With r²SCAN+rVV10, we obtain for the etch step (*O)3Si(OH) + HF(g) → (*O)3SiF + H2O(g) (HF replacing OH) on amorphous SiO₂ carrying 2.1 O-bound trimethylsilyl groups and 2.1 OH on each square nanometer (scission of the 1.62 Å bond at the Si with starting Si-O bonds of 1.60, 1.61, 1.62 and 1.65 Å, in-plane cell area 1.45 nm²) (remark: one patch of a glass that a learned potential made; one site of one small amorphous model) an equilibrium length of the product's new Si-F bond of 1.58 Å.